According to HSE, a C vacancy near the interface of SiO2 on 4H-SiC(11-20) (3.8 Å into the 4H-SiC from interface 2, at a site bonded to 4 Si) (remark: one site in one model; shallow levels aren't counted; includes a wider rearrangement of the stack; the carrier is trapped on other atoms nearby) has a q(E_F = E_VBM), 4H-SiC of 2 e and a stable charge q for a Fermi energy at the 4H-SiC conduction-band edge of -2 e.